We ran r2SCAN on PBEsol geometries on a random distribution of hafnium vacancies in Hf₂Si in I4/mcm, No. 140 (c = 6.2/100 per lattice site, or 9% relative to Hf sites only) (remark: not fully relaxed) and found that its density of states at the Fermi level is 0.61 states/(eV atom).

When a free-standing 0.7 nm thick (0001) film of Ti in P63/mmc (3 atomic layers) is calculated with r²SCAN (remark: magnetic here, unlike the bulk, perhaps spuriously; functionals differ widely on its moments), the density of states at the Fermi level is 1.18 states/(eV atom).

We ran RPBE on rescaled r2SCAN geometries on a free-standing 0.72 nm thick (100) film of Ta2Si in I4/mcm (7 atomic layers, both faces Si-terminated) and found that its density of states at the Fermi level is 0.740 states/(eV atom).

We ran PBEsol + non-self-consistent spin-orbit coupling on rescaled r2SCAN geometries on a free-standing 1.17 nm thick (001) film of TaAs in I41md (8 atomic layers, unlike faces with the top one Ta-terminated, with 8.4 N atoms/nm² adsorbed in an ordered layer on the top face) and found that its density of states at the Fermi level (per atom of the conductor) is 0.469 states/(eV atom).

We ran RPBE on rescaled r2SCAN geometries on a self-supporting film (orientation (010), thickness 1.24 nm) of TiSi₂ in Fddd, No. 70 (shortest axis: a, longest axis: c, atomic layers: 18, termination: Si on both faces (cut 0.72 Å above the next Ti layer), top-face adsorbate: ordered H, coverage: 4.9 atoms/nm²) and found that its density of states at the Fermi level (per atom of the conductor) is 0.482 states/(eV atom).

We ran PBEsol on rescaled r2SCAN geometries on a self-supporting film (orientation (100), thickness 0.74 nm) of Ni₂Si in Pnma, No. 62 (18-layer slab, Ni-terminated on both sides, outermost Ni–Ni interlayer spacing 0.63 Å before relaxation) and found that its density of states at the Fermi level is 0.620 states/(eV atom).

When a free-standing 1.05 nm thick (11-20) film of Pd2Al3 in P-3m1 (5 atomic layers) is calculated with r²SCAN, the density of states at the Fermi level is 0.295 states/(eV atom).

When a self-supporting film (orientation (111), thickness 1.12 nm) of RuAl in Pm3̄m, No. 221 (ordered array of 6.5 fluorine adatoms per nm² on the upper face of 13 atomic layers ending in aluminum on both sides) is calculated with r²SCAN, the density of states at the Fermi level (per atom of the conductor) is 0.906 states/(eV atom).

When an unsupported Ø 0.47 nm nanowire with [101̄0] axial orientation, made of Ni₂Al₃ in P3̄m1, No. 164 (9 atoms/cell, cell formula Al₅Ni₄) is calculated with RPBE on rescaled r2SCAN geometries (remark: partly reconstructed from the ideal cut; functionals differ widely on its moments; its moments gain little, and may vanish with more k-points), the density of states at the Fermi level is 0.892 states/(eV atom).

When a self-supporting film (orientation (101), thickness 1.12 nm) of Mo₂N in I4₁/amd, No. 141 (18 atomic layers, Mo termination on both faces, as-cut d_12 = 0.94 Å to the mixed Mo/N subsurface layer) is calculated with r²SCAN, the density of states at the Fermi level is 0.668 states/(eV atom).

We ran r²SCAN on a free-standing 1.14 nm thick (110) film of WSi2 in I4/mmm (5 atomic layers, with 5.6 F atoms/nm² adsorbed in an ordered layer on the top face) (remark: magnetic here, unlike the bulk, perhaps spuriously; functionals differ widely on its moments) and found that its density of states at the Fermi level (per atom of the conductor) is 0.448 states/(eV atom).

We ran LDA on PBEsol geometries on titanium atoms randomly occupying rhodium lattice sites in Rh in Fm3̄m, No. 225 (N_defects/N_sites = 5.8/100) and found that its density of states at the Fermi level is 1.2 states/(eV atom).